Simulation summary

Q: What does ωB97M-V/SMD//B3LYP-D4 with no outer waters give for [Zr(OH)₄(H₂O)₂](aq) + C₃H₇NO₃ ⇌ [Zr(C₃H₆NO₃)(OH)₃(H₂O)](aq) + 2 H₂O (ligand, in any protonation state: L-serinate) (remark: not checked against measurements, and ωB97M-V/SMD's mean absolute error on binding constants is 9.3 log units)?
A: The log10 of the equilibrium constant at 25 °C is 6.5 and the standard Gibbs energy of reaction at 25 °C is -37.3 kJ/mol.

Task: estimate the ωB97M-V/SMD//B3LYP-D4 with 12 explicit outer waters result for [Zr(OH)₄(H₂O)₂](aq) + C₆H₆O(aq) = [Zr(C₆H₅O)(OH)₃(H₂O)₂](aq) + H₂O (ligand, in any protonation state: phenolate) (remark: not checked against measurements, and ωB97M-V/SMD's mean absolute error on binding constants is 2.5 log units).
Answer: log10 of the equilibrium constant at 25 °C 3.2 and standard Gibbs energy of reaction at 25 °C -18.1 kJ/mol

Q: What does ωB97M-V/C-PCM//B3LYP-D4 with no outer waters give for the aqueous-phase conversion of [Ge(OH)₅]⁻ to [Ge(C₆H₅O)(OH)₄]⁻ by C₆H₆O with release of H₂O (ligand, in any protonation state: phenolate) (remark: not checked against measurements, and ωB97M-V/SMD's mean absolute error on binding constants is 9.3 log units)?
A: The log10 of the equilibrium constant at 25 °C is 0.8.

Task: estimate the ωB97M-V/SMD//B3LYP-D4 with no outer waters result for the conversion of [Ge(HPO₄)(OH)₃]⁻ and H₃PO₄ into [Ge(H₂PO₄)₂(OH)₃]⁻ in water (ligand, in any protonation state: phosphate) (remark: not checked against measurements, and ωB97M-V/SMD's mean absolute error on binding constants is 9.3 log units).
Answer: log10 of the equilibrium constant at 25 °C 3.4 and standard Gibbs energy of reaction at 25 °C -19.5 kJ/mol

Q: What does r2SCAN-D4/SMD//B3LYP-D4 with no outer waters give for the aqueous equilibrium [As(H2PO4)(OH)2] + H3PO4 ⇌ [As(H2PO4)2(OH)] + H2O (ligand, in any protonation state: phosphate) (remark: not checked against measurements, and ωB97M-V/SMD's mean absolute error on binding constants is 9.3 log units)?
A: The log10 of the equilibrium constant at 25 °C is 0.1.

Q: What does PBE0-D3(BJ)/SMD//B3LYP-D4 with 12 explicit outer waters give for [WO₂(C₂HO₄)(C₂H₂O₄)(OH)(H₂O)](aq) + C₂H₂O₄(aq) = [WO₂(C₂HO₄)₂(C₂H₂O₄)(H₂O)](aq) + H₂O (ligand, in any protonation state: oxalate) (remark: not checked against measurements, and ωB97M-V/SMD's mean absolute error on binding constants is 2.5 log units; a species may have a lower form)?
A: The log10 of the equilibrium constant at 25 °C is -1.6.

Task: estimate the ωB97M-V/SMD//B3LYP-D4 with no outer waters result for the conversion of [TeO(C₂O₄)(OH)₃]⁻ and C₂H₂O₄ into [TeO(C₂HO₄)₂(OH)₃]⁻ in water (ligand, in any protonation state: oxalate) (remark: not checked against measurements, and ωB97M-V/SMD's mean absolute error on binding constants is 9.3 log units).
Answer: log10 of the equilibrium constant at 25 °C -8.5 and standard Gibbs energy of reaction at 25 °C 48.8 kJ/mol

Task: estimate the ωB97M-V/SMD//B3LYP-D4 with no outer waters result for [As(H₃SiO₄)(OH)₂](aq) + H₄SiO₄(aq) = [As(H₃SiO₄)₂(OH)](aq) + H₂O (ligand, in any protonation state: silicate) (remark: not checked against measurements, and ωB97M-V/SMD's mean absolute error on binding constants is 9.3 log units).
Answer: log10 of the equilibrium constant at 25 °C -1.1 and standard Gibbs energy of reaction at 25 °C 6.1 kJ/mol

Task: estimate the ωB97M-V/C-PCM//B3LYP-D4 with no outer waters result for [MoO(OH)₃(H₂O)](aq) + C₂H₈O₇P₂(aq) = [MoO(C₂H₆O₇P₂)(OH)(H₂O)₂](aq) + H₂O (ligand, in any protonation state: 1-hydroxyethane-1,1-diphosphonate) (remark: not checked against measurements, and ωB97M-V/SMD's mean absolute error on binding constants is 9.3 log units).
Answer: log10 of the equilibrium constant at 25 °C 9.7

Task: estimate the PBE0-D3(BJ)/SMD//B3LYP-D4 with 12 explicit outer waters result for the aqueous equilibrium [TaO(OH)4(H2O)]⁻ + C6H6O ⇌ [Ta(C6H5O)(OH)5]⁻ + H2O (ligand, in any protonation state: phenolate) (remark: not checked against measurements, and ωB97M-V/SMD's mean absolute error on binding constants is 2.5 log units).
Answer: log10 of the equilibrium constant at 25 °C 3.0

Task: estimate the ωB97M-V/SMD//B3LYP-D4 with 12 explicit outer waters result for the aqueous equilibrium [TeO(OH)2(H2O)2] + C6H8O7 ⇌ [Te(C6H6O7)(OH)2(H2O)] + 2 H2O (ligand, in any protonation state: citrate) (remark: not checked against measurements, and ωB97M-V/SMD's mean absolute error on binding constants is 2.5 log units).
Answer: log10 of the equilibrium constant at 25 °C 5.6 and standard Gibbs energy of reaction at 25 °C -32.2 kJ/mol

Task: estimate the DLPNO-CCSD(T)/CBS//B3LYP-D4 plus ωB97M-V/SMD solvation with no outer waters result for the displacement of 2 H₂O from [Zr(OH)₂(H₂O)₆]²⁺(aq) by C₂H₄O₂(aq) to form [Zr(C₂H₃O₂)(OH)(H₂O)₅]²⁺(aq) (ligand, in any protonation state: acetate) (remark: not checked against measurements, and ωB97M-V/SMD's mean absolute error on binding constants is 9.3 log units).
Answer: log10 of the equilibrium constant at 25 °C 5.2

Q: What does PBE0-D3(BJ)/SMD//B3LYP-D4 with 12 explicit outer waters give for the displacement of 2 H₂O from [Hf(OH)₂(H₂O)₆]²⁺(aq) by C₇H₆O₃(aq) to form [Hf(C₇H₄O₃)(H₂O)₆]²⁺(aq) (ligand, in any protonation state: salicylate) (remark: not checked against measurements, and ωB97M-V/SMD's mean absolute error on binding constants is 2.5 log units)?
A: The log10 of the equilibrium constant at 25 °C is 9.8.

Task: estimate the ωB97M-V/C-PCM//B3LYP-D4 with no outer waters result for the aqueous equilibrium [TaO(OH)4(H2O)]⁻ + C7H6O3 ⇌ [TaO(C7H4O3)(OH)2(H2O)]⁻ + 2 H2O (ligand, in any protonation state: salicylate) (remark: not checked against measurements, and ωB97M-V/SMD's mean absolute error on binding constants is 9.3 log units).
Answer: log10 of the equilibrium constant at 25 °C 9.3

Q: What does ωB97M-V/C-PCM//B3LYP-D4 with no outer waters give for the aqueous equilibrium [Ta(C2H3O2)(OH)5]⁻ + C2H4O2 ⇌ [TaO(C2H3O2)2(OH)2(H2O)]⁻ + H2O (ligand, in any protonation state: acetate) (remark: not checked against measurements, and ωB97M-V/SMD's mean absolute error on binding constants is 9.3 log units)?
A: The log10 of the equilibrium constant at 25 °C is 1.3.

Q: What does ωB97M-V/C-PCM//B3LYP-D4 with no outer waters give for the aqueous equilibrium [TaO(OH)3(H2O)2] + C6H9N3O2 ⇌ [TaO(C6H8N3O2)(OH)2] + 3 H2O (ligand, in any protonation state: L-histidinate) (remark: not checked against measurements, and ωB97M-V/SMD's mean absolute error on binding constants is 9.3 log units)?
A: The log10 of the equilibrium constant at 25 °C is 13.3.